With r2SCAN0, we obtain for Y8Sc7GaO24 [P-1] a calculated band gap of 7.6 eV.
With r2SCAN, we obtain for the (11-20) surface of La3Rh2 [R-3] a surface energy of 0.8 J/m².
With HSE06+D3, we obtain for InSb2S4I [C2/m] a calculated band gap of 1.2 eV.
Calculations on a neutral O vacancy in Mg2Zr5O12 [P1] (O-rich) with r2SCAN yield a formation energy of 6.4 eV.
With r2SCAN, we obtain for Ni5Fe4 [P4/mmm] a formation energy of -0.1 eV per atom.
With r2SCAN, we obtain for Ga2BeGeN4 [I-42m] a density of 5.59 g/cm³, an energy above competing phases of 33 meV/atom and a cohesive energy of 4.74 eV/atom.
With r2SCAN, from the Fermi surface, we obtain for SnRh7 [Fm-3m] a mean plasma frequency of 6.71 eV.
Calculations on Zn2Ag2Ca3P4 [P-3m1] with r2SCAN+rVV10 yield an elongation of the equilibrium shape of 1, a flatness of the equilibrium shape of 1.08, a share of the equilibrium shape on its main form of face of 28 %, a mean surface energy of the equilibrium shape of 0.861 J/m², a formation energy of a 5 nm particle of -0.679 eV per atom and a sphericity of the equilibrium shape of 0.93.